{"compound": "gas-phase dissociation Ti(C5Me5)(OMe)3 → Ti(C5Me5)(OMe)2 + OCH3", "method": "B2GP-PLYP-D3(BJ)//ωB97X-D3(BJ)", "remark": "not checked against measurements", "bond strength (BDE, 0 K) [eV]": 3.90}